Simulation summary

SnO, sheet, +1.2% uniaxial strain along a shortest lattice vector by HSEsol → electron affinity 2.19 eV
SnSSe, two-dimensional structure, +1.6% biaxial strain in its plane by HSE (remark: doubtful) → electron affinity 5.19 eV
WSeTe, two-dimensional structure, +1.2% biaxial strain in its plane by PBEsol+SOC → electron affinity 3.81 eV
ordered Mo0.25W0.75S0.5Se1.5, two-dimensional structure, +1% biaxial strain in its plane by r²SCAN+rVV10 (remark: doubtful) → electron affinity 4.16 eV
As2Se3, sheet by GGA-PBEsol → electron affinity 4.61 eV
ordered Sn0.75Ge0.25O, two-dimensional structure by GGA-PBE → electron affinity 2.71 eV
ordered WSe1.5S0.5, two-dimensional structure, +2% uniaxial strain along a shortest lattice vector by HSE06@PBE → electron affinity 3.42 eV
chromium phosphorus tetrasulfide, two-dimensional structure by HSE → electron affinity 4.43 eV
tungsten(IV) selenide, two-dimensional structure, on the lattice of WS2 by GGA-PBEsol → electron affinity 3.56 eV
MoSSe, two-dimensional structure, +2.4% uniaxial strain along a shortest lattice vector by HSE (remark: doubtful) → electron affinity 3.81 eV
ordered Sn0.5Si0.5SSe, two-dimensional structure, +2.4% biaxial strain in its plane by PBEsol+SOC (remark: doubtful) → electron affinity 5.73 eV
CoPS4, two-dimensional structure by HSE → electron affinity 4.36 eV
NbSeI2, two-dimensional structure by r²SCAN → electron affinity 4.57 eV
TeMoO6, two-dimensional structure by HSEsol (remark: doubtful: this k-mesh is coarse for a metal) → electron affinity 8.13 eV
Ge2MoCrTe6, two-dimensional structure, -1% biaxial strain in its plane by GGA-PBEsol → electron affinity 4.84 eV
platinum(IV) selenide, two-dimensional structure by r²SCAN → electron affinity 4.39 eV